Computed values

Task: estimate the r²SCAN result for N on O's site in HfZrO4 [Pc] (on the O site with 2 Hf + 1 Zr neighbours at a mean 2.11 Å, net spin 0 μB at charge +1 and 1 μB at charge 0) (remark: a lower electronic state was found; one charge is never the lowest (negative U); one vibration describes it poorly; the host also self-traps holes; such barriers missed their lab check, and real ones can be far lower).
Answer: classical thermal barrier for hole capture from the 1D configuration-coordinate model, starting charge state 0 0.27 eV

Q: What does r²SCAN+rVV10 give for the etch step *RhF3 + *F → RhF4(g) (the Rh is an adatom, and takes F from the terrace) on Rh(111) with 1.0 F/nm² on the terrace (0.99 nm² cell) (remark: not checked against measurements; a higher saddle may lie on the way; r2SCAN+rVV10's magnetism here may be an artefact; the initial surface has a lower form)?
A: The activation energy Ea is 0.28 eV.

Q: What does ωB97M-V/SMD//B3LYP-D4 give for neutral hydrolysis of the Si–O bond in the Al silicate model cluster SiF3-OAl(OH)2(H2O) in water (3 further explicit waters, in pure water, associative path) (remark: this method missed its lab check; the metal has fewer neighbors than in many solids, so may react far more easily than its film; the metal may hold too few waters; forms with a further bridge, which can be much lower, were left out)?
A: The Gibbs free energy barrier at 25 °C (largest rise from the reactants or any preceding minimum) is 41.6 kJ/mol and the log10 of the pseudo-first-order Eyring rate constant per bond in s⁻¹ at 25 °C in pure water is 5.5.

Task: estimate the r²SCAN-D4/SMD//B3LYP-D4 result for the breaking of the silicon-hydrogen bond in SiH(GeH3)(OH)-H (a molecular model of SiGe) by the F⁻ ion in water (3 further explicit waters, etchant at 1 mol/L, associative path) (remark: this method missed its lab check; the change with temperature is unreliable; rough, as its top isn't a saddle).
Answer: lg(k/s⁻¹) per bond from Eyring theory at 80 °C and c(etchant) = 1 mol/L 0.8

Q: What does LDA on r²SCAN+rVV10 geometries give for a shorted metal-ferroelectric-metal structure of Pca2_1 Hf0.5Zr0.5O2(001) with Ti-terminated TiN(111) as top and bottom electrodes (8 cation planes thick, ordered alloy, rock-salt TiN strained to fit the film, abrupt single-domain model, polarization counted from cubic fluorite, with Nb in place of the metal of the electrode's first plane at its top interface, polarized away from the top interface) (remark: not checked against measurements; the film became distorted at an interface)?
A: The electric field across the film thickness (negative when opposing the polarisation) is -2.8 MV/cm.

Q: What does r²SCAN+rVV10//rev-vdW-DF2 give for the reaction Ir(cod)(Cp)* → Ir(Cp)* + cod* on Ir(111) precovered with 1.2 (Cp) per nm² (1.61 nm² cell, cod: 1,5-cyclooctadiene) (remark: the same calculation in rev-vdW-DF2 missed its lab check on clean surfaces' barriers; a stray imaginary mode, so a lower structure may lie near; DFT didn't follow the whole path)?
A: The forward barrier Ea,fwd, referenced to the adsorbed reactant is 2.12 eV and the transition-state energy relative to the gas-phase reactant is 0.79 eV.

Task: estimate the LC-ωPBE-D3(BJ)/SMD//B3LYP-D4 with no outer waters result for the aqueous conversion of [Ba(C2H4O7P2)(H2O)4]²⁻ (distorted capped trigonal prismatic, singlet, ligand bound by 3 phosphoryl O, protonated at alcohol O) to [Ba(C2H5O7P2)(OH)(H2O)5]²⁻ (dodecahedral, singlet, ligand bound by 2 phosphoryl O, protonated at alcohol O and phosphoryl O) (balanced by liquid water; ligand, in any protonation state: 1-hydroxyethane-1,1-diphosphonate) (remark: not checked against measurements).
Answer: standard Gibbs energy difference (products − reactants) at 25 °C 27.4 kJ/mol

Q: What does r²SCAN give for antipolar o-ZrO2 (Pbca) with 1.56% anion-site C doping compensated by V_O on 1.56% of O sites (stress-free, Zr32CO62 cell) (remark: not checked against measurements)?
A: The pseudocubic lattice parameter, shortest axis is 5.053 Å, the intermediate pseudo-cubic cell parameter is 5.121 Å and the pseudocubic long-axis length is 5.271 Å.

Task: estimate the HSE06 result for a substitutional B dopant paired with a substitutional Al dopant in cubic diamond (carbon) (charge -1, spin 1/2, about C3v symmetry, nucleus: Al with 3 C at 1.78 Å and 1 B at 1.86 Å, part of the defect, 1.86 Å from the atom with the most spin).
Answer: ²⁷Al quadrupolar coupling constant 15.2 MHz, EFG asymmetry parameter η 0.00, atomic spin population (Voronoi partitioning) 0.171 electrons, local s-channel spin population (PAW-sphere projection) 0.023 electrons, PAW-sphere p spin population of the atom 0.125 electrons and d-orbital spin population in the atom's PAW sphere 0.027 electrons

Task: estimate the LDA result for Al-doped t-ZrO2 (P42/nmc, 12.5% cation substitution, 3.12% of O sites vacant for charge compensation, dopants filling successive cation planes normal to the polar-phase c axis) (stress-free, Zr28Al4O62 cell) (remark: not checked against measurements; the cell is held, and may deform if free).
Answer: average high-frequency dielectric constant ε∞ 5.26

Q: What does ωB97X-D3(BJ) give for the homogeneous gas reaction in which PtCl2(CO)2 oxidatively adds HF to afford PtHCl2F(CO)2?
A: The q_Hirshfeld(Pt) in the product is 0.50 e.

Task: estimate the DD-PBE0 on HSE06 geometries result for vanadium at the Si position in 3C-silicon carbide (3C polytype, charge -1, spin 1, about Td symmetry, nucleus: C with 3 Si at 1.85 Å and 1 V at 2.02 Å, 2.02 Å from the atom with the most spin, mean of 4 alike).
Answer: isotropic ¹³C hyperfine coupling constant -12.9 MHz, ¹³C anisotropic hyperfine parameter b (A∥ = a + 2b) 0.50 MHz and atomic spin population (Voronoi partitioning) 0.002 electrons

Q: What does DD-PBE0 on HSE06 geometries give for Zn at the Al position paired with F at the O position in α-alumina [R-3c] (charge +1, spin 1/2, about C1 symmetry)?
A: The total aluminum spin population is -0.02 electrons, the total fluorine spin population is 0.00 electrons, the total oxygen spin population is 1.01 electrons and the total zinc spin population is 0.02 electrons.

Q: What does r²SCAN+rVV10 give for the band of the symmetric Mo-N stretch of NH bonded to two Mo and N (mixed with the skeletal bend at NH bonded to two Mo and N; one mode per cell) at the reacting site after the step N2H4 → NHNH2* + H* (N2H4 dissociates at a bond to H) on O/Mo(110) (2×1), 0.5 ML in threefold hollow sites (1.1 nm² cell) (remark: the product may have lower forms)?
A: The average bond length for the stretching mode is 2.144 Å, the longitudinal interatomic force constant (Cartesian IFC) of the bond is 8.7 eV/Å² and the assigned motion's contribution to the vibrational band is 55 %.

Q: What does LDA + Landauer transport give for Co at the Σ3 (112) symmetric tilt boundary with a [1-10] tilt axis in fcc copper (substituting for Cu, 6.39 solute atoms per nm²) (remark: the same calculation in r2SCAN missed its lab check on pure metals' clean boundaries; the solute hardly binds there; the solute's site lies off the boundary plane; the functionals differ widely on the added resistance; what a magnetic solute adds depends strongly on the functional; may not be converged)?
A: The spin-up specific resistance is 0.277 fΩ m² and the spin-resolved specific resistance (spin down) is 1.27 fΩ m².

Q: What does binary-encounter-Bethe (BEB) theory on G0W0 levels//ωB97X-D3(BJ) give for gaseous SiCl(OH) (name: chloro(hydroxo)silicon) (remark: not checked against measurements)?
A: The electron energy at the peak of the ionisation cross section is 70 eV.